First-principles data

MgCdHg3S5 (R3m) by r2SCAN meta-GGA => lowest ω_opt(Γ) (< 0 if imaginary) 19.45 1/cm
YHfAu2Ge2 (P-3m1) by GGA-PBEsol => density 11.58 g/cm3
AgCuTi4 (No. 65) by EAM (force field) (remark: doubtful: it relaxed to a cell whose proportions differ from the given one's by over 8%; without LO-TO splitting) => highest phonon wavenumber at q = 0 (without LO–TO splitting) 279 1/cm
V3CuAg (Cmcm) by HSE06 hybrid DFT => density of electronic states g(E) within roughly 0.4 eV on either side of the Fermi level 0.574 states/eV per atom, maximum phonon frequency at Γ (simulation cell) 311.4 1/cm, formation energy referenced to the I4/mmm phases of V3Ag2 and V3Cu2 50.81 meV atom⁻¹
InSnRbF6 (No. 1) by PET-MAD-S 1.6 (machine-learned potential) (remark: doubtful; without LO-TO splitting) => highest phonon wavenumber at q = 0 (without LO–TO splitting) 530 1/cm
SnHfZn2Mg2O8 (No. 12) by HSE06 hybrid DFT => formation energy per atom -2.36 eV atom⁻¹
In2Ca2S5 (No. 164), -0.8% isotropic strain within the (0001) plane by rVV10 (remark: without LO-TO splitting) => highest phonon wavenumber at q = 0 (without LO–TO splitting) 395 1/cm
PtPd3Ge (No. 6) by GGA-PBEsol => mean atomic volume 15.6 A^3/atom
AuYP (No. 187) by SevenNet-0 (machine-learned potential) => mean atomic volume 20.5 A^3/atom
HfIrGa5 (P4/mmm) by BEEF-vdW => formation energy per atom -0.36 eV atom⁻¹
PtSe2 (platinum diselenide) (No. 166) by HSE06+D3(BJ) (remark: without LO-TO splitting) => highest phonon wavenumber at q = 0 (without LO–TO splitting) 246 1/cm
Co2AgSi2 (P4/mbm) by MACE-MPA-0 (machine-learned potential) => modulus of rigidity (Hill average) 59.43 GPa, isotropic Young's modulus in the Voigt–Reuss–Hill (VRH) scheme 161.7 GPa, stiffness matrix element C11 269.8 GPa, stiffness matrix element C12 170.6 GPa, stiffness matrix element C13 118.0 GPa, stiffness matrix element C33 392.8 GPa
Pd6ZrSc (No. 123) by PET-OMat-S (machine-learned potential) => mean atomic volume 16.2 A^3/atom
LaScS3 (Cmcm), on the lattice of LaYS3 by r2SCAN meta-GGA => lowest ω_opt(Γ) (< 0 if imaginary) 67.18 1/cm, average electronic part of the relative permittivity 7.064, orientationally averaged refractive index in the long-wavelength limit 2.658
ordered Mg0.25Cd0.25Hg0.25Zn0.25S (No. 6) by MACE-MPA-0 (machine-learned potential) => mean atomic volume 24.1 A^3/atom
AuNaBaF6 (No. 5) by HSE03 => lowest ω_opt(Γ) (< 0 if imaginary) 32.87 1/cm
Hg4Mg2SeS5 (No. 8) by r2SCAN meta-GGA => conduction-band effective mass 0.14 mₑ
In2Au3Ni (No. 164) by HSE06 hybrid DFT => lowest ω_opt(Γ) (< 0 if imaginary) 13.80 1/cm
AlIn2BN4 (No. 82), uniaxial strain ∥ [110]: +2% by GGA-PBEsol => mean atomic volume 11.2 A^3/atom
InCa2KBr6 (No. 146) by rMS-RPBEl => mean atomic volume 38.4 A^3/atom
IrLiSe2 (No. 164), same cell size and shape as LiIrS2 by TPSSh => calculated band-gap energy 1.29 eV
MgZn2Al3 (P2/m) by AM05 => density of electronic states g(E) within roughly 0.4 eV on either side of the Fermi level 0.344 states/eV per atom
Pb4SrSe2S3 (No. 71) by r²SCAN+rVV10+SOC => formation energy per atom -0.95 eV atom⁻¹
Zn2CaSr2P4 (No. 12) by GGA-PBEsol => formation energy per atom -0.90 eV atom⁻¹
SnCu4Co (No. 216) by MS1 (remark: not the ground state; doubtful: the cell isn't fully relaxed) => magnetization M 0.29 μB per atom
TlHf2N (No. 194) by PET-OMat-S (machine-learned potential) => bulk modulus 136 GPa
ordered Al0.75Ga0.25O (No. 1) by SCAN+rVV10 => calculated band-gap energy 2.76 eV
Zn2AcPN4 (No. 121), +0.75% isotropic strain within the (100) plane by GGA-PBEsol => mean atomic volume 12.4 A^3/atom
In3Ga3Sb2AsP3 (Cm) by GGA-PBEsol => calculated band-gap energy 0.00 eV
ordered HgSe0.8Te0.2 (No. 160), same cell size and shape as Cd5Se4Te by r²SCAN+D3(BJ) => calculated band-gap energy 0.00 eV
ZnBeSe2 (No. 156), uniaxial strain ∥ [0001]: -1.5% by WC => calculated minimum direct band gap 2.255 eV
HfTaNb2C2 (P3m1) by GGA-PBEsol => formation energy per atom -0.59 eV atom⁻¹